{"compound": "InF₃ surface with (01-12) orientation", "system": "ligand transfer F* + GeCl4 → Cl* + GeFCl3, which hands Cl to a top In atom (originally bonded to 6 F), 1.17 nm² slab cell", "method": "HSE06-D3(BJ)//r²SCAN+rVV10", "remark": "not checked against measurements", "energy of adsorption before the reaction step (negative if bound) [eV]": -0.43, "E_rxn, isolated reactants to isolated products [eV]": -0.27, "reaction energy to the adsorbed products, referenced to the separated reactants, excluding desorption [eV]": -0.60, "product desorption energy [eV]": 0.33}
{"compound": "Si₀.₅Ge₀.₅(100)-2×1 with one H saturating the dangling bond of each dimer atom", "system": "etch step (*Si)2(*SiH)Ge(OH) + H2O(g) → (*Si)2Ge(OH)2 + *SiH2 (H2O breaking the Ge-Si dimer bond), at the germanium atom that originally has one 1.81 Å Ge-O bond and 2.40, 2.42 and 2.46 Å Ge-Si bonds, losing the 2.46 Å bond, 1.22 nm² per cell", "method": "HSE06-D3(BJ)//r²SCAN+rVV10 with a ωB97M-V cluster correction", "remark": "not checked against measurements; one random arrangement of the alloy", "energy change on adsorption of the intact reactant (negative if bound) [eV]": -0.48, "ΔE (separated reactants → product) [eV]": -0.39}
{"compound": "amorphous HfO2 with 6.7 F per nm²", "system": "ligand transfer F* + Zn(CH3)2 → CH3* + ZnF(CH3), which hands CH3 to a top Hf atom (originally bonded to 5 F and 1 O), 1.19 nm² cell", "method": "r²SCAN+rVV10", "remark": "not checked against measurements; one patch of a glass that a learned potential made; the surface is metastable, as it has a lower form", "energy of adsorption before the reaction step (negative if bound) [eV]": -1.04, "E_rxn, isolated reactants to isolated products [eV]": 1.17, "reaction energy to the adsorbed products, referenced to the separated reactants, excluding desorption [eV]": 0.00, "product desorption energy [eV]": 1.17}
{"compound": "α-cristobalite SiO₂(101) surface with a single-silanol density of 4.9 nm⁻²", "system": "reaction O-MoCl4* + AlHMe2 → O-MoHCl3* + AlMe2Cl (ligand swap with a co-reactant; following O-H* + MoCl5 → O-MoCl4* + HCl; the grafted Mo is bonded to one O of the surface), in-plane supercell area 1.63 nm²", "method": "HSE06-D3(BJ)//r²SCAN+rVV10", "remark": "not checked against measurements", "energy of adsorption before reaction, with negative values for bound states [eV]": -1.80, "energy of reaction between isolated reactants and isolated products [eV]": -0.91, "reaction energy to the adsorbed product state, referenced to the separated reactants, before desorption [eV]": -2.08, "desorption energy of the gaseous product [eV]": 1.17}